First-principles data

formula	space group	system	method	formation energy [eV per atom]
AuCuGaGeLa	#115	2/2 superlattice	PET-MAD-S 1.6 (machine-learned potential)	-0.6
Co2MgSiSnZn3	#156	1/1 superlattice	DFT-r2SCAN	0.0
t-lanthanum orthovanadate	-	-	DFT-PBEsol	-3.1
TaNbS4	P-3m1	4 + 4 superlattice	r²SCAN+D3(BJ)	-1.3